Ge3Sb2S3Te3 (space group Cm) | DFT-r2SCAN | calculated band gap 0.44 eV
ordered Cd<sub>0.5</sub>Hg<sub>0.5</sub>S (space group Pmn2<sub>1</sub>, no. 31), (100) face, 12.7 Å thick film | DFT-PBE | electron affinity 4.77 eV
ordered In<sub>0.5</sub>Ga<sub>0.5</sub>Se (space group P6<sub>3</sub>mc, no. 186), Hg substituting for Ga, -1.5% biaxial strain in the (0001) plane, 1/8 doping | SevenNet-l3i5+D3(BJ) (machine-learned potential) | substitution energy 1.11 eV
WIrO4 (space group P21/c), (001) surface, 7.8 Å film | DFT-PBEsol | density of states within about 0.2 eV of the Fermi level 0.453 states/eV per atom
high-temperature barium germanate, (001) face, 19.3 Å thick film | DFT-PBEsol | ionization potential 5.31 eV
Al<sub>3</sub>As<sub>2</sub>Sb (space group Imm2, no. 44), (100) face, 8.3 Å thick film | SevenNet-l3i5 (machine-learned potential) | surface energy 0.57 J/m²
magnesium fluoride (MgF<sub>2</sub>) (space group Imma, no. 74), Cu substituting for Mg, 1 of 8 replaced | DFT-PBEsol | net spin moment of the cell 1 μB | largest spin moment on one atom 0.739 μB
B<sub>2</sub>CSe (space group R3m, no. 160), two-dimensional (2D) nanosheet, 3L | rev-vdW-DF2 | mean distance to the nearest neighbour 1.745 Å | height between the outermost atoms 14.69 Å | mean spacing of the layers 5.933 Å
WMo<sub>2</sub> (space group Fmmm, no. 69) | DFT-PBEsol | volume 15.5 Å³ per atom
tin dioxide (SnO<sub>2</sub>), (001)-cut slab, ~8 Å thick, outermost Sn replaced by Hf | DFT-PBEsol | calculated band gap 1.67 eV
cubic boron phosphide, (110) face, 20.8 Å thick film | r²SCAN+D3(BJ) | ionization potential 5.66 eV
PbZnS<sub>2</sub> (space group Cm, no. 8), (010) face, 7.5 Å thick film | DFT (LDA) (remark: doubtful: it includes the strain energy of another functional's geometry) | surface energy 0.07 J/m²